1. AlCl₃ adsorbed on Al-terminated Al₃Ta(110) precovered with 8.6 Cl per nm², 1.4 nm² cell: rev-vdW-DF2 (remark: the surface itself rearranges; the layer rearranges into a higher form than its reference, and a lower one may exist; an adsorbed state may be short-lived; the layer has a lower arrangement that the search missed; may include a further rebuilding of the surface) shortest Al(adsorbate)–Al(surface) bond length 2.65 Å, nearest surface Al distance from adsorbate Cl 2.35 Å, longest intra-adsorbate Al-Cl bond length 2.32 Å
2. Al(CH3) adsorbed on Al-terminated Al3Ti(110) precovered with 5.7 Al(CH3) per nm², 1.4 nm² cell: rev-vdW-DF2 (remark: the layer has a lower arrangement that the search missed; the search may have missed a lower arrangement of the layer) shortest Al(adsorbate)–Al(surface) bond length 2.57 Å, d(Al–C) in the adsorbate 1.98 Å, d(C–H) in the adsorbate 1.10 Å
3. Al(CH₃)₂ adsorbed on Al-terminated RuAl(100) precovered with 5.6 Cl per nm², 1.07 nm² cell: rev-vdW-DF2 (remark: the search may have missed a lower arrangement of the layer) shortest Al(adsorbate)–Al(surface) bond length 2.54 Å, nearest surface Ru distance from adsorbate Al 2.67 Å, nearest surface Al distance from adsorbate C 2.19 Å, longest intra-adsorbate Al-C bond length 2.10 Å, longest intra-adsorbate C-H bond length 1.11 Å